With G0W0@ωB97X-D3(BJ)//ωB97X-D3(BJ), we obtain for gaseous SiH(NHtBu)2 (name: bis(tert-butylamido)hydridosilicon) (remark: not checked against measurements) a binding energy of occupied level 25 counted down from the HOMO, degenerate levels counted once of 27.4 eV.
Calculations on gaseous FeCp(SiH3)(CO) (name: carbonyl(cyclopentadienyl)(silyl)iron) with G0W0@ωB97X-D3(BJ)//ωB97X-D3(BJ) (remark: not checked against measurements) yield a binding energy of occupied level 25 counted down from the HOMO, degenerate levels counted once of 18.4 eV, a binding energy of occupied level 26 counted down from the HOMO, degenerate levels counted once of 18.7 eV, a binding energy of occupied level 27 counted down from the HOMO, degenerate levels counted once of 22.9 eV, a binding energy of occupied level 28 counted down from the HOMO, degenerate levels counted once of 27.4 eV and a binding energy of occupied level 29 counted down from the HOMO, degenerate levels counted once of 34.4 eV.
With G0W0@ωB97X-D3(BJ)//ωB97X-D3(BJ), we obtain for gaseous Mo(acac)2 (name: bis(acetylacetonato)molybdenum) (remark: not checked against measurements) a binding energy of occupied level 25 counted down from the HOMO, degenerate levels counted once of 17.1 eV, a binding energy of occupied level 26 counted down from the HOMO, degenerate levels counted once of 17.8 eV, a binding energy of occupied level 27 counted down from the HOMO, degenerate levels counted once of 19.2 eV, a binding energy of occupied level 28 counted down from the HOMO, degenerate levels counted once of 22.5 eV, a binding energy of occupied level 29 counted down from the HOMO, degenerate levels counted once of 23.8 eV and a binding energy of occupied level 30 counted down from the HOMO, degenerate levels counted once of 24.5 eV.